Computed values

Task: estimate the r²SCAN+rVV10 result for GaEt3 adsorbed on TiN(111), with a full layer of O in the places of the next N (coverage 1.08 per nm², intact) (remark: an idealized termination).
Answer: deformation energy of the surface 0.01 eV, deformation energy of the adsorbate 0.04 eV, adsorbate-surface interaction energy relative to the deformed fragments -0.82 eV and Ec^nl contribution to E_ads -0.60 eV

Q: What does r²SCAN+rVV10 give for HfCp2Me2 adsorbed on amorphous SiO2 with 4.1 Si-CH3 per nm² (coverage 0.69 per nm², intact) (remark: one small patch, and a learned potential made the glass)?
A: The deformation energy of the surface is 0.01 eV, the deformation energy of the adsorbate is 0.01 eV, the adsorbate-surface interaction energy relative to the deformed fragments is -0.61 eV and the Ec^nl contribution to E_ads is -0.39 eV.

Task: estimate the r²SCAN+rVV10 result for HfCl4 adsorbed on an amorphous HfO2 surface carrying 6.7 F per nm² (coverage 0.84 per nm², intact) (remark: one small patch, and a learned potential made the glass; the surface is metastable, as it has a lower form; a bond of the surface opens).
Answer: deformation energy of the surface 1.21 eV, deformation energy of the adsorbate 1.44 eV, adsorbate-surface interaction energy relative to the deformed fragments -4.60 eV, Ec^nl contribution to E_ads -0.53 eV, change in vibrational zero-point energy (ZPE) due to adsorption 0.03 eV and highest harmonic wavenumber of the adsorbate 378 cm^-1

Task: estimate the r²SCAN+rVV10 result for W(NtBu)2(NMe2)2 adsorbed on hydroxylated bixbyite Y2O3(111), with 3.1 bridging OH per nm² (coverage 0.52 per nm², intact) (remark: a bond of the surface opens).
Answer: deformation energy of the surface 0.98 eV, deformation energy of the adsorbate 1.92 eV, adsorbate-surface interaction energy relative to the deformed fragments -5.03 eV and Ec^nl contribution to E_ads -1.07 eV

Q: What does r²SCAN+rVV10 give for CO adsorbed on hydroxylated β-Ga2O3(010) with 5.8 terminal OH and 5.8 bridging OH per nm² (coverage 0.73 per nm², intact)?
A: The deformation energy of the surface is 0.07 eV, the deformation energy of the adsorbate is 0.00 eV, the adsorbate-surface interaction energy relative to the deformed fragments is -0.41 eV, the Ec^nl contribution to E_ads is -0.16 eV, the change in vibrational zero-point energy (ZPE) due to adsorption is 0.05 eV and the highest harmonic wavenumber of the adsorbate is 2200 cm^-1.

Task: estimate the r²SCAN+rVV10 result for NH2 on the bare AlN(10-10) surface (coverage 1.08 per nm², intact).
Answer: deformation energy of the surface 1.82 eV, deformation energy of the adsorbate 0.02 eV, adsorbate-surface interaction energy relative to the deformed fragments -4.57 eV, Ec^nl contribution to E_ads -0.12 eV, change in vibrational zero-point energy (ZPE) due to adsorption 0.21 eV and highest harmonic wavenumber of the adsorbate 3538 cm^-1

Q: What does r²SCAN+rVV10 give for benzene adsorbed on amorphous Al2O3 with 7.2 OH per nm² (coverage 0.90 per nm², intact) (remark: one small patch, and a learned potential made the glass; the surface is metastable, as it has a lower form)?
A: The deformation energy of the surface is 0.03 eV, the deformation energy of the adsorbate is 0.00 eV, the adsorbate-surface interaction energy relative to the deformed fragments is -0.71 eV and the Ec^nl contribution to E_ads is -0.32 eV.

Q: What does r²SCAN+rVV10 give for Cl2 adsorbed on Si(100)-(2×1), with one NH2 and one H on each dimer, and every NH2 on the same side of the row (coverage 0.85 per nm², intact) (remark: at best metastable, as a reacted form is lower in r2SCAN+rVV10)?
A: The deformation energy of the surface is 0.12 eV, the deformation energy of the adsorbate is 0.23 eV, the adsorbate-surface interaction energy relative to the deformed fragments is -1.01 eV, the Ec^nl contribution to E_ads is -0.15 eV, the change in vibrational zero-point energy (ZPE) due to adsorption is 0.02 eV and the highest harmonic wavenumber of the adsorbate is 340 cm^-1.

Task: estimate the r²SCAN+rVV10 result for InMe3 adsorbed on bare C54-TiSi2(001) (coverage 0.64 per nm², intact) (remark: the thin slab distorts; the surface is metastable, as it has a lower form; at best metastable, as a reacted form is lower in r2SCAN+rVV10).
Answer: deformation energy of the surface 0.21 eV, deformation energy of the adsorbate 1.23 eV, adsorbate-surface interaction energy relative to the deformed fragments -3.20 eV and Ec^nl contribution to E_ads -0.45 eV

Task: estimate the r²SCAN+rVV10 result for Sn(OtBu)4 adsorbed on bare Cu(111) (coverage 0.67 per nm², intact) (remark: partly dissociated, with a bond stretched by over 18%; at best metastable, as a reacted form is lower in r2SCAN+rVV10).
Answer: deformation energy of the surface 0.26 eV, deformation energy of the adsorbate 3.67 eV, adsorbate-surface interaction energy relative to the deformed fragments -6.17 eV and Ec^nl contribution to E_ads -1.54 eV

Q: What does r²SCAN+rVV10 give for GeH4/m-ZrO2(-111) (clean surface) (coverage 0.75 per nm², intact)?
A: The deformation energy of the surface is 0.02 eV, the deformation energy of the adsorbate is 0.01 eV, the adsorbate-surface interaction energy relative to the deformed fragments is -0.48 eV, the Ec^nl contribution to E_ads is -0.21 eV, the change in vibrational zero-point energy (ZPE) due to adsorption is 0.05 eV and the highest harmonic wavenumber of the adsorbate is 2199 cm^-1.

Task: estimate the r²SCAN+rVV10 result for HBr adsorbed on the β-Si3N4(0001) surface bearing 6.0 F and 6.0 NH groups per nm² (coverage 0.67 per nm², intact).
Answer: deformation energy of the surface 0.01 eV, deformation energy of the adsorbate 0.00 eV, adsorbate-surface interaction energy relative to the deformed fragments -0.27 eV, Ec^nl contribution to E_ads -0.14 eV, change in vibrational zero-point energy (ZPE) due to adsorption 0.03 eV and highest harmonic wavenumber of the adsorbate 2616 cm^-1